## CrIr3Ru2 (Amm2, no. 38), ε_[010] = -0.5%, uniaxial
r2SCAN meta-GGA results
length of lattice vector a: 4.283 angstrom
lattice parameter b: 2.691 angstrom
lattice parameter c: 14.07 angstrom
mass per unit volume: 17.01 g/cm^3
mean nearest-neighbour distance: 2.632 angstrom
shortest Ru nearest-neighbour distance: 2.611 angstrom